Computed values

HfO2 (space group Pca21), Ta on Hf's site, net spin 2 μB at charge -1 and 1 μB at charge -2
functional: HSE06
remark: one charge is never the lowest (negative U); such values missed their lab check
Franck–Condon energy EFC in final charge state -1, from the ground-state geometry of initial charge state -2: 1.75 eV
Huang–Rhys factor in charge state -1, starting from the geometry of charge state -2: 71
1D effective phonon energy ħΩ, charge -1, -1/-2 CCD: 22 meV
1D effective phonon energy ħΩ, charge -2, -1/-2 CCD: 23 meV
photoluminescence linewidth at 0 K for recombination of a valence-band hole with the defect in charge state -2: 0.46 eV

diamond cubic Si (space group Fd-3m), complex of a substitutional Au impurity and a F interstitial (Au_Si–F_i), net spin 1 μB at charge +1 and 2 μB at charge 0
functional: HSE06
remark: it has rearranged away from the named sites; the spin is unsure; such values missed their lab check
Franck–Condon energy EFC in final charge state +1, from the ground-state geometry of initial charge state 0: 0.10 eV
Huang–Rhys factor in charge state +1, starting from the geometry of charge state 0: 7.8
1D effective phonon energy ħΩ, charge +1, +1/0 CCD: 13 meV
Franck–Condon energy EFC in final charge state 0, from the ground-state geometry of initial charge state +1: 0.10 eV
Huang–Rhys factor in charge state 0, starting from the geometry of charge state +1: 7.7
1D effective phonon energy ħΩ, charge 0, +1/0 CCD: 13 meV

wurtzite GaN (space group P63mc), vacancy of N, net spin 0 μB at charge +3 and 1 μB at charge +2
functional: r2SCAN
remark: one charge is never the lowest (negative U); one charge would lose its carrier to a band; such values missed their lab check
Franck–Condon energy EFC in final charge state +3, from the ground-state geometry of initial charge state +2: 0.73 eV
Huang–Rhys factor in charge state +3, starting from the geometry of charge state +2: 32
1D effective phonon energy ħΩ, charge +3, +3/+2 CCD: 19 meV
Franck–Condon energy EFC in final charge state +2, from the ground-state geometry of initial charge state +3: 0.87 eV
Huang–Rhys factor in charge state +2, starting from the geometry of charge state +3: 36
1D effective phonon energy ħΩ, charge +2, +3/+2 CCD: 21 meV

beta-Si3N4 (space group P63/m), Ta on Si's site, net spin 1 μB at charge 0 and 0 μB at charge -1
functional: HISS
remark: the spin is unsure; a lower electronic state was found; such values missed their lab check
Franck–Condon energy EFC in final charge state 0, from the ground-state geometry of initial charge state -1: 1.28 eV
Huang–Rhys factor in charge state 0, starting from the geometry of charge state -1: 30
1D effective phonon energy ħΩ, charge 0, 0/-1 CCD: 38 meV
Franck–Condon energy EFC in final charge state -1, from the ground-state geometry of initial charge state 0: 0.99 eV
Huang–Rhys factor in charge state -1, starting from the geometry of charge state 0: 24
1D effective phonon energy ħΩ, charge -1, 0/-1 CCD: 35 meV

α-quartz SiO2, complex of Hf on the Si site and an O vacancy (Hf_Si–V_O), net spin 1 μB at charge +1 and 0 μB at charge 0
functional: HISS
remark: one charge is never the lowest (negative U); such values missed their lab check
Franck–Condon energy EFC in final charge state +1, from the ground-state geometry of initial charge state 0: 1.54 eV
Huang–Rhys factor in charge state +1, starting from the geometry of charge state 0: 38
1D effective phonon energy ħΩ, charge +1, +1/0 CCD: 34 meV
Franck–Condon energy EFC in final charge state 0, from the ground-state geometry of initial charge state +1: 1.70 eV
Huang–Rhys factor in charge state 0, starting from the geometry of charge state +1: 35
1D effective phonon energy ħΩ, charge 0, +1/0 CCD: 43 meV

4H-SiC, complex of a C vacancy and a Si vacancy (V_C–V_Si), on the quasi-cubic site of C and the quasi-cubic site of Si, net spin 1 μB at charge -1 and 0 μB at charge -2, in a metastable form at charge -2
functional: r2SCAN
remark: such values missed their lab check
Franck–Condon energy EFC in final charge state -1, from the ground-state geometry of initial charge state -2: 0.25 eV
Huang–Rhys factor in charge state -1, starting from the geometry of charge state -2: 3.6
1D effective phonon energy ħΩ, charge -1, -1/-2 CCD: 56 meV
Franck–Condon energy EFC in final charge state -2, from the ground-state geometry of initial charge state -1: 0.30 eV
Huang–Rhys factor in charge state -2, starting from the geometry of charge state -1: 4.2
1D effective phonon energy ħΩ, charge -2, -1/-2 CCD: 61 meV

baddeleyite (ZrO2), Si on the Zr site (Si_Zr), net spin 0 μB at charge 0 and 1 μB at charge -1, in a metastable form at charge -1
functional: HSE06
remark: from an extrapolated curve; such values missed their lab check
Franck–Condon energy EFC in final charge state -1, from the ground-state geometry of initial charge state 0: 0.68 eV
Huang–Rhys factor in charge state -1, starting from the geometry of charge state 0: 14

corundum (Al2O3), Se on the O site (Se_O), net spin 0 μB at charge +2 and 1 μB at charge +1
functional: r2SCAN
remark: one charge is never the lowest (negative U); a lower electronic state was found; such values missed their lab check
Franck–Condon energy EFC in final charge state +2, from the ground-state geometry of initial charge state +1: 1.71 eV
Franck–Condon energy EFC in final charge state +1, from the ground-state geometry of initial charge state +2: 2.65 eV